Calculated properties

* Rh thermal ALD on Rh(111) with RhH(PF₃)₄ as the precursor and H₂O as the co-reactant, doses: 10 Pa for 2 s then 100 Pa for 10 s, with 5 s purges: a mean-field microkinetic model on optB88-vdW//rev-vdW-DF2 (worse than guessing on published processes) (remark: this model missed its lab check; no growth of Rh, with solid Rh2P favoured; that may be false, as this functional puts deposition too far uphill; the precursor alone deposits more if its residues can form a compound) net Rh gain per ALD cycle at a substrate temperature of 300 °C 0.096 atoms/nm², net Rh gain per ALD cycle at a substrate temperature of 400 °C 0.11 atoms/nm²